DFT results

Q: What does r2SCAN give for orthorhombic AlZn₂Pt₂NiZr₃ (space group Amm2)?
A: The Bader partial charge averaged over Zr sites is 1.70 e, the Bader partial charge averaged over Ni sites is -1.64 e, the Bader partial charge averaged over Pt sites is -2.27 e, the Bader partial charge averaged over Zn sites is -0.17 e and the Bader partial charge averaged over Al sites is 1.42 e.

Q: What does r2SCAN give for alpha-eucryptite (AlLiSiO₄) (space group R3)?
A: The Bader partial charge averaged over Li sites is 0.90 e, the Bader partial charge averaged over Al sites is 2.58 e, the Bader partial charge averaged over Si sites is 3.33 e and the Bader partial charge averaged over O sites is -1.70 e.

Task: estimate the r2SCAN result for orthorhombic ordered Nb₃In₀.₇₅Ga₀.₂₅ (space group Pmmm).
Answer: Bader partial charge averaged over Nb sites 0.27 e, Bader partial charge averaged over In sites -0.80 e and Bader partial charge averaged over Ga sites -0.82 e

Q: What does r2SCAN give for AgAu5Al2 (space group Immm)?
A: The Bader partial charge averaged over Ag sites is 0.14 e, the Bader partial charge averaged over Au sites is -0.72 e and the Bader partial charge averaged over Al sites is 1.74 e.

Task: estimate the r2SCAN result for La2Rh4GaAs3 (space group P-4m2).
Answer: Bader partial charge averaged over La sites 1.59 e, Bader partial charge averaged over Rh sites -0.60 e, Bader partial charge averaged over Ga sites 0.32 e and Bader partial charge averaged over As sites -0.37 e

Q: What does r2SCAN+U give for Fr2NaVF6 (space group C2/m)?
A: The Bader partial charge averaged over Fr sites is 0.94 e, the Bader partial charge averaged over Na sites is 0.91 e, the Bader partial charge averaged over V sites is 2.10 e and the Bader partial charge averaged over F sites is -0.81 e.

Task: estimate the r2SCAN result for tetragonal Ga₄AuPd₃La₂ (space group P4̄m2).
Answer: Bader partial charge averaged over La sites 1.62 e, Bader partial charge averaged over Pd sites -0.97 e, Bader partial charge averaged over Au sites -1.00 e and Bader partial charge averaged over Ga sites 0.17 e

Q: What does r2SCAN give for orthorhombic Au₄Pd₃Mg (space group C222)?
A: The Bader partial charge averaged over Mg sites is 1.64 e, the Bader partial charge averaged over Pd sites is -0.17 e and the Bader partial charge averaged over Au sites is -0.28 e.

Task: estimate the r2SCAN result for hexagonal Rh₃HoSi₂ (space group P6/mmm).
Answer: Bader partial charge averaged over Ho sites 1.76 e, Bader partial charge averaged over Rh sites -0.98 e and Bader partial charge averaged over Si sites 0.60 e

Q: What does r2SCAN give for La3Ir2Cu2Si4 (space group Immm)?
A: The Bader partial charge averaged over La sites is 1.52 e, the Bader partial charge averaged over Ir sites is -1.41 e, the Bader partial charge averaged over Cu sites is -0.60 e and the Bader partial charge averaged over Si sites is -0.14 e.

Task: estimate the r2SCAN result for monoclinic AuMg₂Ca₈ (space group C2/m).
Answer: Bader partial charge averaged over Ca sites 1.11 e, Bader partial charge averaged over Mg sites -2.78 e and Bader partial charge averaged over Au sites -3.36 e

Task: estimate the r2SCAN result for tetragonal CuYOS (space group P4/nmm).
Answer: Bader partial charge averaged over Y sites 2.17 e, Bader partial charge averaged over Cu sites 0.42 e, Bader partial charge averaged over O sites -1.41 e and Bader partial charge averaged over S sites -1.18 e